parallel bilayer of MoSi2N4 with its upper layer shifted 5/12 of the cell's long diagonal from AbBcBbA AbBcBbA stacking, under a vertical pressure of 8 GPa, sites lettered from the bottom, anions in capitals, AbBcBbA BcCaCcB is at 1/3
functional: r²SCAN+rVV10
remark: not checked against measurements
energy (enthalpy) relative to AbBcBbA BcCaCcB stacking: 20.28 meV per unit cell
interlayer spacing d (between the facing atomic planes): 2.633 Å
electrostatic potential difference (vacuum above minus vacuum below): 235.2 mV